Simulation summary

Ni2In-type Mn$_2$Sn, ISPIN = 1; GGA-PBEsol; density of states within about 0.4 eV of the Fermi energy: 2.223 states/eV per atom; total energy relative to the ferromagnetically initialized calculation: 443.2 meV per Mn atom